Formula; Symmetry; System; Theory; Remark; Result
thermal ALD of ScSi on Sc/Si-terminated ScSi(010) (axes c < a < b) from Sc(acac)3, then Si2H6; -; doses: 10 Pa for 2 s then 100 Pa for 10 s, with 5 s purges, acac: acetylacetonate; a mean-field microkinetic model on rev-vdW-DF2 (worse than guessing on published processes); "this model missed its lab check; the model has no silicide that is richer in Si; the precursor already loosens a ligand as it lands; the model has no sink for the precursor's carbon, so any that stays limits growth; no growth of ScSi, with solid SiC favoured; that may be false, as this functional puts deposition too far uphill"; "net Sc growth per cycle (100 °C) 0.00 atoms/nm²; net Sc growth per cycle (200 °C) 0.00 atoms/nm²; net Sc growth per cycle (400 °C) 0.00 atoms/nm²"
Zr in place of one Ru atom 4.6 Å below the Ru(10-10) surface; -; -; rev-vdW-DF2; -; "height of Zr above the clean surface's top atoms -4.56 Å; displacement of Zr from the lattice site 0.04 Å; distance from Zr to the nearest Ru 2.71 Å; Bader charge of Zr 1.41 e; largest displacement of a host atom 0.10 Å"
Cl adsorbed on the Si-terminated (112) surface of tetragonal WSi₂ with 6.4 preadsorbed Br atoms per nm²; -; 1.24 nm² cell; r²SCAN+rVV10//rev-vdW-DF2; "the same calculation in rev-vdW-DF2 missed its lab check on clean surfaces; the surface itself rearranges; the layer rearranges into a higher form than its reference, and a lower one may exist; the layer has a lower arrangement that the search missed"; "adsorption energy (negative if bound) -3.30 eV; change in adsorption energy from the clean surface (positive if weaker) 0.63 eV"
adsorbate-free β-Ga₂O₃(010); -; "surface Ga atom (bonded to 3 O, and to Cl of the adsorbate; 0.1 Å below the adsorbate-free surface's top heavy atom; one of 2 alike) beside reacted MoO2Cl2 (split into ClMoO2 (on Ga and O) and Cl (on Ga)), coverage 0.73 per nm²"; PBEsol ΔSCF on r²SCAN+rVV10 geometries; "its lab check passed, but had no case like this; the surface is metastable, as it has a lower form; its calibration, in a metal, may not carry over; other products may be lower"; core-level Ga 2p3/2 binding energy (from the vacuum level of the adsorbate-free surface, calibrated to one measured line) 1123.53 eV
gas-phase dissociative ionization e⁻ + Sb(NEtMe)2(OH) → Sb(NEtMe)2⁺ + OH + 2 e⁻; -; -; ωB97M-V//ωB97X-D3(BJ); not checked against measurements; thermochemical threshold energy at 0 K 9.61 eV
(2×2) adatom and rest-atom reconstruction of bare Si(111); -; "C atom (in C3H9Si; bonded to 3 H and Si; one of 3 alike) of reacted SiMe3Cl (split into C3H9Si (on Si) and Cl (on Si)), coverage 0.65 per nm²"; r²SCAN ΔSCF on r²SCAN+rVV10 geometries; "its lab check passed, but had no case like this; the real surface's full reconstruction is left out; other products may be lower"; core-level C 1s binding energy (from the vacuum level of the adsorbate-free surface, calibrated to one measured line) 288.65 eV
amorphous Ga-Zn oxide (Ga:Zn = 1:1); -; "Zn atom (neighbours O at 1.93, 1.99, 2.01 and 2.05 Å; nearest metal Zn at 3.16 Å; 2.34 Å from the defect) at interstitial H (charge +1; as a hydroxyl; nearest metals Zn at 2.3 Å, Ga at 2.6 Å, Ga at 2.6 Å, Zn at 2.6 Å and Zn at 2.7 Å)"; r2SCAN meta-GGA; "such values missed their lab check; a learned potential made the glass; the sign means little, as η is near 1"; "quadrupole coupling C_Q of ⁶⁷Zn 12.3 MHz; field-gradient asymmetry η 0.86"
polar orthorhombic (Pca21) Hf0.5Zr0.5O2 with Ga on 3.12% of the cation sites, Sc on 3.12% of the cation sites and compensating vacancies on 1.56% of the O sites; -; stress-free, one quasi-random Hf15Zr15GaScO63 cell; DFT-LDA; -; "mean static permittivity (at fixed strain) 23.3; static permittivity along the long axis a (at fixed strain) 20.4; static permittivity along b (at fixed strain) 24.5; static permittivity along the polar axis c (at fixed strain) 25.0"
reaction Ni(iPr-dad)2(g) + SiH4(g) → NiSi(s) + 2 iPr-dad(g) + 2 H2(g); -; iPr-dad: 1,4-diisopropyl-1,4-diazabutadiene; rev-vdW-DF2; this method missed its lab check, putting depositions too far uphill; "electronic reaction energy -0.38 eV; reaction free energy with each gas at 1 bar (200 °C) -2.04 eV; reaction free energy with each gas at 1 bar (300 °C) -2.36 eV; reaction free energy with each gas at 1 bar (400 °C) -2.68 eV"
rs-ZnO with 16.7 cation% Li and 16.7 cation% In; -; stress-free, one quasi-random Zn32Li8In8O48 cell; DFT (PBEsol); the same calculation in r2SCAN+rVV10 missed its lab check; energy relative to the wurtzite phase 55.7 meV per formula unit
intermediate of the gas-phase ligand exchange Cu(acac)2 + Al(C2H5)3 → Cu(C2H5)(acac) + Al(C2H5)2(acac); -; "doublet, with both the old and the new bonds; acac: acetylacetonate"; ωB97X-D3(BJ); -; "entropy at 298 K and 1 bar relative to the separated reactants -202.2 J/(mol K); Cu-Al distance (additional bond between the two reactants) 2.65 Å; Cu-Al Mayer bond order (additional bond between the two reactants) 0.13; Cu-H distance (additional bond between the two reactants) 2.06 Å; Cu-H Mayer bond order (additional bond between the two reactants) 0.12; total Hirshfeld charge on the first reactant's atoms 0.22 e"
α-quartz SiO₂; -; rhenium-for-silicon substitution, charge +2, spin 1/2, about C2 symmetry, nucleus: O with 1 Si at 1.72 Å and 1 Re at 1.77 Å, 1.77 Å from the atom with the most spin, mean of 2 alike; HSE06 hybrid DFT; -; "isotropic ¹⁷O hyperfine coupling a -3.31 MHz; axial ¹⁷O hyperfine coupling b (A∥ = a + 2b) -13.7 MHz; quadrupole coupling eQVzz/h of ¹⁷O -4.17 MHz; field-gradient asymmetry η 0.27; net spin on the atom (in its Voronoi cell) 0.066 electrons; net s spin on the atom (in its PAW sphere) 0.001 electrons"
amorphous Ta₂O₅ sandwiched between TiN(001) electrodes; -; mean line of the regular N atoms inside the electrode in a stack; PBEsol ΔSCF on r²SCAN geometries; one small model of the interface; core-level N 1s binding energy (from the Fermi level, calibrated to one measured line) 397.39 eV
AlN(10-10) with all top-layer Al and N atoms singly terminated by NH₂ and H, respectively; -; etch step *Al + *NH + HF(g) + HF(g) → *Al-F + *NH-H + HF(g) (HF splitting its H-F bond over Al and NH, with a second HF as the proton's relay), 0.93 nm² cell; HSE06-D3(BJ)//r²SCAN+rVV10; "other bonds change too; the saddle covers only a later part of the step"; calculated gap of the thin slab with its surface states (at the transition state) 4.83 eV
second intermediate in the aqueous oxidation of the Si-Si bond of SiF3-SiH2F (a cluster model of silicon) by HO2⁻; -; "3 further explicit waters, etchant at 1 mol/L, multistep oxidation; at this point: with the bond whole"; ωB97M-V/SMD//B3LYP-D4; -; "Si-Si Wiberg bond order (bond to the leaving group) 0.85; intrinsic atomic orbital charge on the central Si 1.56 e; intrinsic atomic orbital charge on the leaving Si 0.91 e"
MoO2Cl2 adsorbed on bare ZrN(100); -; coverage 0.73 per nm², intact; r²SCAN+rVV10; -; "shortest bond from adsorbate Cl to surface Zr 2.55 Å; shortest bond from adsorbate Mo to surface N 2.11 Å; shortest bond from adsorbate O to surface Zr 2.00 Å; largest change in Mo-Cl bond length on adsorption 0.357 Å; largest change in Mo-O bond length on adsorption 0.233 Å"
BAs; No. 216; Ga solute atom at an B lattice site, coherent TB on (111),, a rotation twin, charge 0; r²SCAN (VASP); -; "Bader charge of Ga (on the site nearest the fault plane) 0.6 e; shortest Ga-As distance (on the site nearest the fault plane) 2.297 Å; displacement of Ga off its site (on the site nearest the fault plane) 0.01 Å; Bader charge of Ga (far from the fault) 0.6 e; shortest Ga-As distance (far from the fault) 2.295 Å; displacement of Ga off its site (far from the fault) 0.00 Å"
rutile (TiO₂); -; gold-for-titanium substitution, net spin 1 μB at charge 0 and 0 μB at charge -1, in a metastable form at charge 0 and -1; HISS; "one charge is never the lowest (negative U); depends on the cell's size; a lower state was found; such barriers missed their lab check, and real ones can be far lower"; Marcus capture barrier (electron capture at charge 0) 0.23 eV
carbon substituting for oxygen together with added hydrogen near the amorphous HfO₂/amorphous InGa₃Zn₂O₈ interface; -; 1.9 Å into the amorphous InGa3Zn2O8 from interface 1; r2SCAN meta-GGA; "one site in one model; includes a wider rearrangement of the stack; a lower state of another sort isn't counted; its depth differs with its charge; not checked against measurements"; binding energy (positive if bound) relative to a free H atom (charge +3 before and after) 2.79 eV
amorphous Al2O3 on amorphous In3GaZn2O8; -; "Al atom (bonded to 5 O at 1.73 to 2.01 Å; 3.6 Å from the defect's centre; 2.1 Å into the amorphous Al2O3 from the interface) at an O vacancy with added S (charge +6; 1.1 Å into the amorphous In3GaZn2O8 from the interface) in a stack"; r²SCAN ΔSCF on HSE06 geometries; "atoms' shifts narrowly missed their lab check; one small model of the interface; includes a wider rearrangement of the stack; an unsure alignment; atoms move off their sites; the passivant doesn't stay bonded at the defect; the frozen core made Al's shifts 12% off in test molecules"; core-level Al 2p binding-energy shift (relative to the mean line inside the amorphous Al2O3 without the defect) 2.25 eV
adsorbate-free β-Si₃N₄(0001); -; "F atom (bonded to C; F-C 1.31 Å) of intact adsorbed octafluorocyclobutane, coverage 0.67 per nm²"; PBEsol ΔSCF on r²SCAN+rVV10 geometries; "not checked against measurements; the surface is metastable, as it has a lower form; at best metastable, as a reacted form is lower"; core-level F 1s binding-energy shift (relative to F bonded to C in gaseous C4F8) -0.06 eV
first intermediate in the aqueous cleavage of the Si-Ge bond of Si(OH)₃-GeH₃ (a cluster model of SiGe) by HF₂⁻ with NH₄⁺; -; "3 further explicit waters, etchant at 1 mol/L, its parts already together, associative path; at this point: adduct"; ωB97M-V/SMD//B3LYP-D4; -; "Si-Ge Wiberg bond order (bond to the leaving group) 0.85; intrinsic atomic orbital charge on the central Si 1.60 e; intrinsic atomic orbital charge on the leaving Ge 0.09 e; Si-F Wiberg bond order (new bond) 0.46"
cubic CdS; No. 216; platinum interstitial; DD-RSH-CAM; "a lower state may be missing; this method missed its lab check on levels"; "zero phonon line (electron capture at charge +1) 1.50 eV; relaxation energy (electron capture at charge +1) 0.46 eV; mean phonon energy (electron capture at charge +1) 30 meV; lower bound on the Huang Rhys factor (electron capture at charge +1) 15.6; classical barrier to nonradiative capture (electron capture at charge +1) 0.59 eV; emission peak if radiative (electron capture at charge +1) 1.04 eV"
aqueous [Hf(C7H4O3)(OH)2(H2O)3]; -; "distorted capped trigonal prismatic, singlet, ligand bound by 1 carboxyl O and 1 phenolic O; ligand, in any protonation state: salicylate"; B3LYP-D4/C-PCM with no outer waters; -; "O-H bond length of the most positive H 0.971 Å; zero-point energy 512.8 kJ/mol; coordination number of Hf 7"